We ran SevenNet-l3i5 (machine-learned potential) on Ba_i (q = 0) in hexagonal NaLiBa6N2 [P-6m2] (pure-element reservoirs, 30-atom supercell) and found that its defect formation energy is 0.73 eV.
We ran r²SCAN on Si_i (q = 0) in tetragonal ordered Sn0.125Si0.375Ge0.5 [P-4m2] (pure-element reservoirs, 32-atom supercell) and found that its defect formation energy is 4.09 eV.